Computed values

Task: estimate the r2SCAN shifted to the HSE06 gap result for KSrB5O9 (space group P21/c).
Answer: photon energy at which the direct absorption coefficient reaches 1 μm⁻¹ 7.66 eV, computed energy difference ΔE (absorption onset minus band gap) 0.72 eV, photon energy at which the direct absorption coefficient reaches 10 μm⁻¹ 8.51 eV, absorption coefficient at 589 nm from direct transitions 0.00 per μm and photovoltaic efficiency limit of a 0.5 μm film from direct optical transitions 0.0 %

Q: What does r2SCAN+U shifted to the HSE06 gap give for triclinic TiFeLu₂O₆ (space group P-1, triclinic)?
A: The n(0) is 2.18, the ion-clamped dielectric constant is 4.75, the refractive index at 589 nm is 2.27, the Δn (long-wavelength limit) is 0.047, the birefringence at a wavelength of 589 nm is 0.092 and the photon energy at which the direct absorption coefficient reaches 1 μm⁻¹ is 2.64 eV.

Q: What does r2SCAN give for orthorhombic In₃Zn₂Ca₃ (space group Cmcm, orthorhombic)?
A: The volume is 25.5 A^3/atom.

Task: estimate the r2SCAN+U result for SrMn(SO4)2 (space group R-3).
Answer: m_h* (ab plane) 3.0 mₑ and hole eff. mass (c direction) 26 mₑ

Task: estimate the r2SCAN+rVV10 result for monoclinic KH₃Se₂O₆ (space group P2₁/c, monoclinic).
Answer: density of states effective mass of holes 10 mₑ, 300 K effective density of valence-band states N_V 8.2e+20 cm⁻³ and energy spacing of the two uppermost valence bands 0.00 eV

Task: estimate the r2SCAN+rVV10 result for C7H3NO4Zn (space group Pna21).
Answer: elastic stiffness C44 21.6 GPa, elastic stiffness C55 8.2 GPa and elastic stiffness C66 16.2 GPa

Task: estimate the r2SCAN result for Ti3VPd12 (space group P4/mmm).
Answer: mean atoms-in-molecules (AIM) basin volume for Ti 9.6 Å³, mean atoms-in-molecules (AIM) basin volume for V 10.5 Å³ and mean atoms-in-molecules (AIM) basin volume for Pd 16.4 Å³

Q: What does r2SCAN give for tetragonal Sn₂Co₄CaGe₄ (space group I-42m, tetragonal)?
A: The DOS(E_F) is 0.38 per eV per atom.